Simulation summary

We ran r²SCAN+rVV10 on AlBaCl5 (C2/c) and found that its atomic volume is 34.9 Å^3/atom.
When ZnY2Te (Cmcm) is calculated with r²SCAN+rVV10, the Te 5p orbital occupancy per atom is 4.5 and the occupied Te 5p band center relative to the Fermi level is -4.02 eV.
When C11H12O5 (P-1) is calculated with r²SCAN+rVV10, the effective mass of electrons at an angle of 2° to the normal of the (100) plane is 5.1 m_0, the electron m* at 7° relative to [01−1] is 16 m_0 and the electron m* at 28° relative to [011] is 22 m_0.
We ran r²SCAN+rVV10 on C14H14BrNO (P-1) and found that its ΔE_hull is 166 meV per atom, its E_coh is 4.97 eV per atom and its mass per unit volume is 1.63 g/cm3.
When MnLaCsS3 (Cmcm) is calculated with r²SCAN+rVV10, the modulus of the lanthanum nuclear quadrupole coupling e²Qq/h is 46.2 MHz, the highest nuclear quadrupole resonance frequency of lanthanum is 9.85 MHz, the principal component of the electric field gradient at the manganese site is -4.29 ×10²¹ V/m², the electric field gradient asymmetry η at the manganese nucleus is 0.49, the modulus of the manganese nuclear quadrupole coupling e²Qq/h is 34.3 MHz and the highest nuclear quadrupole resonance frequency of manganese is 9.86 MHz.
When Rh3MgB (P6_3/mmc) is calculated with r²SCAN, the partial DOS of Rh 4d states at EF per eV and Rh atom is 1.17 and the partial DOS of B 2p states at EF per eV and B atom is 0.13.
When AgPdHf (C2/m) is calculated with r²SCAN, the real part of the dielectric function at 633 nm is 12 and the ε2 at 633 nm is 13.
We ran r²SCAN on InZr2Sc (P4/mmm) and found that its N(EF) is 0.89 per eV per atom.
When KF·4H2O (P2_1/c) is calculated with HSE06, the calculated Eg^dir is 7.29 eV and the calculated Eg^SOC is 7.26 eV.
When Al2LaBa2As4 (C2/m) is calculated with r²SCAN+rVV10, the Ba 5p orbital occupancy per atom is 6.0, the occupied Ba 5p band center relative to the Fermi level is -14.76 eV, the La 5d orbital occupancy per atom is 2.1, the La 4f orbital occupancy per atom is 0.2, the occupied La 4f band center relative to the Fermi level is -2.43 eV and the Al 3p orbital occupancy per atom is 1.8.
When La2Ca3Sb3O14 (C2/m) is calculated with r²SCAN, the net spin magnetisation including spin-orbit coupling is 0.99 μB per formula unit.
We ran r²SCAN on RhNi4Mg (F-43m) and found that its unscreened plasma frequency is 4.19 eV, its RMS Fermi velocity is 2.63 ×10⁵ m/s, its ρλ is 10.3 ×10⁻¹⁶ Ω m² and its transport spin polarization is 45 %.
We ran r²SCAN+U shifted to the HSE06 gap on CeKRb2Br6 (P2_1/c) and found that its refractive index n (λ → ∞) is 1.58, its high-frequency relative permittivity is 2.51, its refractive index at 589 nm is 1.60, its double refraction at long wavelengths is 0.004, its 589 nm birefringence is 0.005 and its νd is 52.
When Sn2LaTe4 (Cmcm) is calculated with r²SCAN+rVV10, the bare intraband plasma frequency ħω_p is 2.71 eV, the minimum Drude plasma frequency over polarization directions is 2.09 eV, the energy of the lowest-lying plasmon is 0.93 eV, the transparency window width above the plasmon energy is 0.00 eV, the fraction of incident sunlight absorbed by an opaque specimen is 56 % and the visible light transmission (VLT) through a 10 nm film is 22 %.
We ran r²SCAN+rVV10 on NpCu2K2Te4 (C2/m) and found that its average Bader charge of K is 0.79 e, its average Bader charge of Cu is 0.21 e, its average Bader charge of Np is 1.67 e and its average Bader charge of Te is -0.92 e.
When Tl2CrO4 (C2/m) is calculated with r²SCAN, the O 2p orbital occupancy per atom is 4.7 and the O 2p-band center vs. VBM (occupied states) is -2.46 eV.